DFT results

We ran r2SCAN on the (010) surface of HgZn2Se3 (Cc) (18.5 Å film) and found that its specific surface energy is 0.31 J/m².
When a neutral vacancy on the Zr sublattice (11-fold site) in PdZr6Te2 (P31m, #157) (27-atom supercell, referenced to the pure elements) is calculated with PBEsol, the formation energy E_f is 2.00 eV.
When Ag substituting for Ir in L12 TiIr3 (Pm-3m) (1 in 24) is calculated with r2SCAN, the mean density of states in a window of roughly ±0.4 eV centred on EF is 0.672 states/eV per atom.
When KIBr2 (R-3m, #166) is calculated with r2SCAN+D3(BJ), the computed largest Eg near the Fermi energy is 1.990 eV and the computed electronic gap between occupied and empty levels is 1.990 eV.
When the CaO3 (100) surface (Aea2, #41) (d_slab = 11.3 Å) is calculated with r2SCAN+D4, the VBM depth below vacuum is 4.87 eV.
We ran optB88-vdW on Ca incorporated on the Mg sublattice (site 3 of 3) in In4Mg9 (I4/m, #87) (on 1 of 27 sublattice sites) (remark: doubtful: it includes the strain energy of another functional's geometry) and found that its substitution energy E_sub is -0.52 eV.
When Cu2AgRu (P3m1, #156) is calculated with HSE06 (remark: doubtful), the magnetic moment is 0.35 μB per atom.
When CaBi2O4 (C2/m) is calculated with HSE06, the computed largest Eg near the Fermi energy is 2.909 eV and the computed electronic gap between occupied and empty levels is 2.909 eV.
When a neutral In vacancy (site 1 of 2) in In4GaB2As7 (Imm2) (28-atom cell, from the pure elements) is calculated with HSE06 (remark: doubtful: it includes the strain energy of another functional's geometry), the formation energy E_f is 3.13 eV.
We ran HSE06 on the (11-20) surface of InSiO3 (P-31m) (9.5 Å film) and found that its electron affinity χ is 4.16 eV.
When an atomically thin sheet of VHf2Te6 (C2/m, #12) (2 layers thick) is calculated with PBEsol, the vacuum work function is 4.98 eV.
We ran PET-OMAD-S (machine-learned potential) on WTaSiC3 (Cm, #8) and found that its K0 is 225 GPa.
We ran HSE06 on the (100) surface of K2NiF4-type Ca2SiO4 (I4/mmm) (7.1 Å film) and found that its computed Eg (direct) is 4.513 eV.
We ran r2SCAN on a neutral vacancy on the Pb sublattice in PbSr3Te4 (Pmmm, #47) (32-site supercell) (remark: doubtful) and found that its M_tot per cell is 0.338 μB and its largest atomic spin magnetic moment is 0.229 μB.
When Ga incorporated on the Au sublattice (next to 3 In and 6 Lu) in InAuLu (P31m, #157) (on 1 of 9 sublattice sites) is calculated with r2SCAN+SOC (remark: doubtful: it includes the strain energy of another functional's geometry), the substitution energy E_sub is 0.98 eV.
When a thin (110)-oriented layer of Rh8Ti (~11 Å thick ({100} of the parent cubic lattice), outermost Rh replaced by Pt) is calculated with N12, the mean density of states in a window of roughly ±0.2 eV centred on EF is 1.117 states/eV per atom.